Simulation summary

[GW (G0W0@PBE)] wurtzite BAs (P63mc): calculated band gap = 1.7 eV; vs experiment: BAs (zincblende, F-43m): band gap 1.82 eV
[PBEsol] Sc2CoSiN4 (P-6m2): volume = 11 Å³/atom